First-principles data

crystal & case & theory & remark & result \\
\hline
TiN(001)/amorphous HfO$_{2}$/TiN(001) & Ti atom (bonded to 1 H at 1.76 Å and 5 N at 2.03 to 2.15 Å; bonded to the added H; in the electrode's outer plane) at interstitial H (1.6 Å into the amorphous HfO2 from the electrode's outer plane) in a stack & DFT (r2SCAN) & one small model of the interface; the stack has a lower, rebuilt form; includes a wider rearrangement of the stack; atoms move off their sites & ground-state Bader charge of Ti 1.79 e \\
adsorbate-free Co(0001) & Cl atom (bonded to Ta, and to Co of the surface; one of 2 alike) of intact adsorbed TaCl5, coverage 1.19 per nm² & r²SCAN+rVV10 & - & r(Cl-Ta) 2.40 Å; Cl–Co bond length to the surface 2.37 Å; z coordinate relative to the highest non-hydrogen atom of the slab without adsorbate 2.4 Å \\
OH-terminated anatase TiO$_{2}$(001) (4.7 terminal OH nm⁻²) & F atom (bonded to Mo; F-Mo 1.83 Å; one of 2 alike) of intact adsorbed MoF6, coverage 0.78 per nm² & r²SCAN ΔSCF on r²SCAN+rVV10 geometries & its lab check passed, but had no case like this; the real surface's full reconstruction is left out; at best metastable, as a reacted form is lower & F 1s core-level binding energy (CLBE, from the surface's pre-adsorption vacuum level, aligned to one measured peak) 691.03 eV \\
Si3Ge (P-4m2) with Be on 6.25% of the Ge sites (7.5×10²⁰ cm⁻³) & ordered alloy, periodic array of neutral dopants, at the undoped r2SCAN lattice, no spin-orbit coupling & DFT (r2SCAN) & not checked against measurements & root-mean-square matrix element for hole scattering by dopants, multiplied by the cell volume, at wavevector transfer 0.57 Å⁻¹ and 0.32 eV from the band edge 100 eV Å³ \\
the reaction Al(iPr-amd)Cl* → Al(iPr-amd)* + Cl* on Al-terminated NiAl(100) & iPr-amd: N,N'-diisopropylacetamidinate & RPBE//rev-vdW-DF2 & - & activation energy (E$_{a}$) relative to the adsorbed reactant state 0.70 eV \\
A-La$_{2}$O$_{3}$ & carbon-on-lanthanum substitution, net spin 1 μB at charge 0 and 0 μB at charge -1, in a metastable form at charge 0 & HISS & it has rearranged away from the named sites; one charge is never the lowest (negative U); this method missed its lab check & trap level E$_{t}$ − E$_{v}$ (0/−) 3.19 eV; trap depth E$_{c}$ − E$_{t}$ (0/−) 2.71 eV \\
uncoated TiN(100) substrate & ordered monolayer of the thiol C7H8S (R-SH → RS* + ½ H2, R = benzyl), 4.48 molecules per nm², 2 per cell & BEEF-vdW on rev-vdW-DF2 geometries & not checked against measurements & reaction energy per molecule relative to the uncoated surface and gas-phase molecules (negative = favorable) -1.12 eV; work function of the bare surface 3.14 eV \\
a-InGaZnO$_{4}$ model prepared by cooling at 3 K/ps & Zn atom (bonded to 3 O at 1.88 to 1.95 Å), defect-free, quenched sample 6 & HSE06 on r²SCAN geometries & such values missed their lab check; a learned potential made the glass & ⁶⁷Zn NQCC (C_Q) 54.0 MHz \\
amorphous SiO2 with 4.1 F per nm² & surface Si atom (bonded to 4 O, and to N of the adsorbate; 1.2 Å below the adsorbate-free surface's top heavy atom) beside intact adsorbed HfCp(NMe2)3, coverage 0.69 per nm² & PBEsol ΔSCF on r²SCAN+rVV10 geometries & its lab check passed, but had no case like this; one small patch, and a learned potential made the glass; the surface is metastable, as it has a lower form & Si 2p3/2 core-level binding energy (CLBE, from the surface's pre-adsorption vacuum level, aligned to one measured peak) 108.73 eV; Si 2p3/2 core-level shift with respect to the substrate line -0.52 eV \\
H interstitial near the Si$_{3}$N$_{4}$–Si(111) interface & 4.1 Å into the Si from interface 2, bonded to 2 Si at charge +1, bonded to 1 Si at charge -1, Fermi level at the VBM of Si, against H2 molecules & hybrid DFT (HSE06) & one site in one model; not checked against measurements & formation energy of the defect with charge q = +1 0.63 eV; formation energy of the defect with charge q = 0 1.49 eV \\
zincblende BP & tungsten interstitial, neutral, 1e20 defects/cm³ & r²SCAN + T-matrix and Boltzmann transport & this method missed its lab check; rough, as a distortion around the defect is nearly unstable; its structure depends on the supercell's size & κ$_{lat}$ at 300 K with boundary scattering (L = 20 nm) 19.9 W/m·K; κ$_{lat}$ at 300 K with boundary scattering (L = 100 nm) 32.5 W/m·K; κ$_{lat}$ at 300 K with boundary scattering (L = 1000 nm) 40.6 W/m·K \\
lone iridium adatom at a B step on Ir(111) whose edge has cobalt in every second site & - & DFT-PBEsol & the adatom is metastable, as it's lower once it enters or rearranges the surface; the added element's arrangement is assumed & first-neighbor distance to Ir at the foot of the step 2.51 Å; AIM atomic charge at the step's foot -0.13 e; unsigned Hirshfeld atomic spin moment at the foot of the step 0.22 Bohr magnetons \\